Calculated properties

At the HSE06 ΔSCF level, an O atom (bonded to 2 Si at 1.63 Å with an angle of 135°; 1.6 Å into the amorphous SiO2 from the Si/SiO2 interface at the channel's upper face) in a stack of HfO2/SiO2 on Si(110) (remark: atoms' shifts narrowly missed their lab check; one small model of the interface) shows a core-level O 1s binding-energy shift (relative to the mean line inside the amorphous SiO2 on the channel's upper face) of -0.58 eV.

At the r2SCAN ΔSCF level, F replacing O (F_O) in beta-Ga2O3 (charge +1, on the O site with 3 Ga at 1.84 to 1.94 Å, atom: O with 4 Ga at 1.90 to 2.06 Å, 2.7 Å from the defect) (remark: such values missed their lab check) shows a core-level O 1s binding-energy shift (relative to the same site in the perfect crystal) of 0.65 eV, a core-level O 1s binding-energy shift (relative to the mean over O's sites in the perfect crystal) of 0.75 eV, an initial-state part of the O 1s shift (relative to the same site in the perfect crystal) of 0.67 eV and a final-state (screening) part of the O 1s shift (relative to the same site in the perfect crystal) of -0.02 eV.

According to HSE06 ΔSCF on r2SCAN geometries, an O atom (of a hydroxyl; neighbours Zn at 1.99 Å (which has 4 O), In at 2.12 Å (4 O), In at 2.54 Å (5 O); H at 0.968 Å; 0.97 Å from the defect) at an O vacancy holding two H (charge +2; as one H on metal and a hydroxyl; the missing O was bonded to 1 In and 3 Zn; nearest metals Zn at 1.9 Å, In at 1.9 Å, Zn at 2.0 Å, Zn at 3.1 Å and Zn at 3.2 Å) in amorphous InGaZnO4 of low density (4.75 g/cm³) (remark: a learned potential made the glass; without the cell's charged background, about 0.2 eV higher per unit of positive charge) has a core-level O 1s binding-energy shift (relative to its element's mean in the defect-free film) of 2.28 eV.

At the PBEsol ΔSCF on r2SCAN+rVV10 geometries level, an O atom (bonded to H and C, and to Hf of the surface; donating an H bond to O) of intact adsorbed hexafluoroacetylacetone (enol) on amorphous HfO2 bearing 6.7 OH groups per square nanometer (at a coverage of 0.84/nm²) (remark: not checked against measurements; one small patch, and a learned potential made the glass; at best metastable, as a reacted form is lower; a bond of the surface opens) shows a core-level O 1s binding-energy shift (relative to O bonded to H and C in gaseous Hhfac) of -2.34 eV.

According to LAK ΔSCF on r2SCAN geometries, an O atom (neighbours In at 2.05 Å (which has 5 O), In at 2.10 Å (6 O), In at 2.19 Å (6 O); H at 2.28 Å; 2.28 Å from the defect) at interstitial H (charge -1; as H on metal; nearest metals In at 1.9 Å, In at 2.0 Å, In at 2.2 Å, In at 3.2 Å and Zn at 3.3 Å) in non-crystalline In-Zn oxide of metal composition In:Zn = 5:1 (remark: not checked against measurements; a learned potential made the glass; usually not the lowest form at this charge; without the cell's charged background, about 0.2 eV higher per unit of positive charge) has a core-level O 1s binding-energy shift (relative to its element's mean in the defect-free film) of -0.66 eV.

According to PBEsol ΔSCF on HSE06 geometries, an O atom (bonded to 2 Si at 1.65 to 1.75 Å with an angle of 142°; 2.5 Å from the defect's centre; 2.1 Å into the Si from the interface) at a regular Si-Si bond with added H (charge -1; 1.6 Å into the Si from the interface) in a stack of atomistic model 2 of SiO2 on the (001) surface of silicon (remark: atoms' shifts narrowly missed their lab check; one small model of the interface; includes this model's interface dipole) has a core-level O 1s binding-energy shift (relative to the mean line inside the amorphous SiO2 without the defect) of -2.51 eV, an initial-state part of the O 1s shift (relative to the mean line inside the amorphous SiO2 without the defect) of -0.67 eV and a final-state (screening) part of the O 1s shift (relative to the mean line inside the amorphous SiO2 without the defect) of -1.84 eV.

At the PBEsol ΔSCF on r2SCAN+rVV10 geometries level, an O atom (in C2H6AlO; bonded to H and Al; accepting an H bond from O) of the adsorbed product of the step O-AlEt2* + H2O → O-AlEt(OH)* + C2H6 (earlier: AlEt3 monomer binds at O-H and loses Et as C2H6) on α-Al2O3 (0001) (hydroxylated, bridging OH: 15.3 nm⁻²) (at a coverage of 0.73/nm²) (remark: not checked against measurements; the product may have lower forms) shows a core-level O 1s binding-energy shift (relative to O bonded to 2 H in gaseous H2O) of -3.98 eV.

According to r2SCAN ΔSCF on HSE06 geometries, an O atom (bonded to 3 Hf at 2.10 to 2.12 Å; 5.2 Å into the amorphous HfO2 from the interface) in a stack of HfO2 on InP(001) (In-term.) (remark: atoms' shifts narrowly missed their lab check; one small model of the interface) has a core-level O 1s binding-energy shift (relative to the mean line inside the amorphous HfO2) of 0.46 eV.

At the PBEsol ΔSCF on r2SCAN+rVV10 geometries level, an O atom (in C9H9O3Ru; bonded to C, and to Ru of the surface; one of 2 alike) of the adsorbed product of the step Ru(dmbd)(CO)3 → C9H9O3Ru* + H* (Ru(dmbd)(CO)3 dissociates at a C-H bond of one of the diene's methyls; dmbd = 2,3-dimethylbutadiene) on Ru(0001)-(2×2) with 0.25 ML of O in hcp sites (at a coverage of 0.99/nm²) (remark: not checked against measurements; the product may have lower forms) shows a core-level O 1s binding-energy shift (relative to O bonded to C in gaseous Ru(dmbd)(CO)3, after adding the adsorbate-free surface's work function) of -2.74 eV.

According to r2SCAN ΔSCF, an O atom (bonded to 2 Hf at 1.99 to 2.10 Å and 1 Zr at 2.13 Å; 3.6 Å into the orthorhombic Hf0.5Zr0.5O2 from the electrode's outer plane that the polarization points away from) in a stack of TiN(111)–Hf0.5Zr0.5O2–TiN(111) sandwich structure with Hf0.5Zr0.5O2 in the orthorhombic phase (remark: atoms' shifts narrowly missed their lab check; one small model of the interface; the stack's own moments are left out; the shift's zero is unsure by a few tenths of an eV) has a core-level O 1s binding-energy shift (relative to the mean line 3 to 5.5 Å from the metal in the orthorhombic Hf0.5Zr0.5O2) of -0.06 eV.

According to r2SCAN ΔSCF, an O atom (neighbours Ga at 1.83 Å (which has 5 O), In at 2.09 Å (5 O), In at 2.10 Å (5 O); 3.17 Å from the defect) at an O vacancy holding one H (charge +1; as H on metal; the missing O was bonded to 4 In; nearest metals In at 2.0 Å, In at 2.3 Å, In at 2.4 Å, In at 2.4 Å and In at 3.4 Å) in amorphous In-Ga-Zn oxide (In:Ga:Zn = 3:1:2) (remark: not checked against measurements; a learned potential made the glass; the structure isn't a minimum in HSE06; includes a lasting rearrangement of the glass; without the cell's charged background, about 0.2 eV higher per unit of positive charge) has a core-level O 1s binding-energy shift (relative to its element's mean in the defect-free film) of -0.18 eV.

According to LAK ΔSCF on r2SCAN geometries, a hydroxyl's O at interstitial H (charge -1; with two electrons trapped on metals) in non-crystalline In-Ga oxide of metal composition In:Ga = 1:1 (remark: a learned potential made the glass; without the cell's charged background, about 0.2 eV higher per unit of positive charge; some sites may ionize in a larger cell; some sites aren't minima in HSE06; most sites include a lasting rearrangement of the glass; most sites are probably less stable than at charge +1) has a core-level O 1s binding-energy shift (relative to its element's mean in the defect-free film, mean over 16 sites) of 1.05 eV, a core-level O 1s binding-energy shift (relative to its element's mean in the defect-free film, lowest of 16 sites) of 0.37 eV, a core-level O 1s binding-energy shift (relative to its element's mean in the defect-free film, highest of 16 sites) of 2.34 eV, a core-level O 1s binding-energy shift (relative to its element's mean in the defect-free film, mean over the 3 sites where it's bonded to 2 In and 1 Ga) of 1.11 eV, a core-level O 1s binding-energy shift (relative to its element's mean in the defect-free film, mean over the 4 sites where it's bonded to 3 In) of 1.07 eV and a core-level O 1s binding-energy shift (relative to its element's mean in the defect-free film, mean over the 3 sites where it's bonded to 1 In and 1 Ga) of 1.03 eV.

According to r2SCAN ΔSCF on r2SCAN+rVV10 geometries, an O atom (in Cl3HHfInO2; bonded to Hf and In) of the adsorbed product of the step In-O-H* + HfCl4 → In-O-HfCl3* + HCl (earlier: InMe3 binds at O-H and loses Me as CH4, then H2O replaces the grafted group's Me with OH, releasing CH4 (twice)) on α-cristobalite SiO2(101) with 4.9 single silanols per nm² (coverage 0.61 per nm²) (remark: not checked against measurements; the product may have lower forms) has a core-level O 1s binding-energy shift (relative to O bonded to 2 H in gaseous H2O) of -3.40 eV, an initial-state part of the O 1s shift (relative to O bonded to 2 H in gaseous H2O) of 0.29 eV and a final-state (screening) part of the O 1s shift (relative to O bonded to 2 H in gaseous H2O) of -3.69 eV.

According to LAK ΔSCF on r2SCAN geometries, an O atom (of a hydroxyl; neighbours Ga at 1.89 Å (which has 4 O), Zn at 2.17 Å (5 O), In at 2.19 Å (5 O); H at 1.012 Å; 1.01 Å from the defect) at interstitial H (charge +1; as a hydroxyl; nearest metals Ga at 2.5 Å, In at 2.6 Å, In at 2.6 Å, Zn at 2.8 Å and In at 2.9 Å) in amorphous InGaZnO_x (In/Ga/Zn molar ratio 2/1/1) (remark: a learned potential made the glass; without the cell's charged background, about 0.2 eV higher per unit of positive charge) has a core-level O 1s binding-energy shift (relative to its element's mean in the defect-free film) of 1.67 eV.

At the HSE06 ΔSCF on r2SCAN+rVV10 geometries level, a surface O atom (bonded to La, and to Mo of the adsorbate; 1.8 Å above the adsorbate-free surface's top heavy atom) beside the adsorbed product of the step MoO2Cl2 → MoO2Cl* + Cl* on bare hexagonal La2O3(0001) (coverage 0.83 per nm²) (remark: its lab check passed, but had no case like this; the substrate's O line converged slowly; the product may have lower forms; a little less sure, as it converged slowly) shows a core-level O 1s binding-energy shift (relative to the substrate's own line) of 1.28 eV.

According to r2SCAN ΔSCF, B on Si's site next to P on Si's site in Si2N2O [Cmc21] (charge 0, atom: O with 1 P at 1.48 Å, 1.5 Å from the defect) (remark: such values missed their lab check) has a core-level O 1s binding-energy shift (relative to the perfect crystal) of -1.54 eV, an initial-state part of the O 1s shift (relative to the perfect crystal) of -1.27 eV and a final-state (screening) part of the O 1s shift (relative to the perfect crystal) of -0.27 eV.